| Formula | Symmetry | Case | Functional | Result |
|---|---|---|---|---|
| samarium iron aluminum nitride (Sm2Fe15Al2N3) | R-3m, #166 | - | r2SCAN | bulk modulus 153 GPa |
| rhenium carbide (Re2C) | P63/mmc, #194 | (0001) surface | r2SCAN | surface energy 3.69 J/m2 |
| LiSmMo2O8 | P2/c | (100) surface | r2SCAN | surface energy 0.28 J/m2 |
| rubidium manganese oxide (Rb2Mn3O4) | C2/c, #15 | - | r2SCAN | largest atomic moment 3.83 μB; magnetisation 0.00 T; lead of parallel spins over the best other order -201 meV per magnetic atom |
| Zr3In | Pm-3m | - | phonons alone in r2SCAN, at 300 K | mean free path of electrons at 300 K in r2SCAN 4.6 nm |
| ordered AgInSe0.5S1.5 | C2, #5 | - | HSE06 | calculated least direct gap 1.38 eV; density 5.03 g/cm³; energy above competing phases 3 meV/atom |
| ordered Ga0.875Al0.125As | F-43m, #216 | - | r2SCAN+rVV10 | net magnetic moment 0.00 μB/atom |
| Li2Ti4O9 | P-3c1 | - | r2SCAN+rVV10 | bulk modulus 146 GPa |
| yttrium aluminum germanide (Y2AlGe3) | Pnma, #62 | - | Meep, on r2SCAN | wire-grid extinction ratio at 365 nm 35.9 dB; wire-grid transmittance at 365 nm 65 % |
| FeCr(PO4)2 | P21/m, #11 | - | r2SCAN+U | formation energy -2.32 eV/atom |
| orthorhombic lead bismuth niobate | - | gap: HSE06, wavelength: 248, thickness: 500 | r2SCAN | calculated Kane energy of the transition across the least direct gap 0.07 eV |
| Ag2HgSnTeSe3 | Cm, #8 | - | r2SCAN | net magnetic moment 0.00 μB/atom |
| ScZr2In intermetallic | I4/mmm, #139 | wavelength: 555, thickness: 200 | PBEsol, from the optical spectrum | plasma energy of the free electrons 4.02 eV |
| barium lutetium telluride (BaLu2Te4) | Pnma, #62 | (100) surface | r2SCAN | surface energy 0.44 J/m2 |
| Nb2Ru3Zn intermetallic | Cmmm, #65 | - | r2SCAN, from the Fermi surface | mean plasma frequency 3.16 eV |
| defect chalcopyrite zinc gallium telluride | - | temperature: 300, grain: 1 | HSE06 | lattice thermal conductivity in its best direction at 300 K by the Boltzmann equation in HSE06 5.98 W/(m K); mean lattice thermal conductivity with one isotope of each element at 300 K by the Boltzmann equation in HSE06 5.37 W/(m K); share of the heat-carrying phonons' scattering that is by four-phonon collisions at 300 K by the Boltzmann equation in HSE06 8.8 %; free path beyond which half of the heat is carried at 300 K by the Boltzmann equation in HSE06 93.9 nm; lattice thermal conductivity along a at 300 K by the Boltzmann equation in HSE06 4.89 W/(m K); lattice thermal conductivity along b at 300 K by the Boltzmann equation in HSE06 4.89 W/(m K) |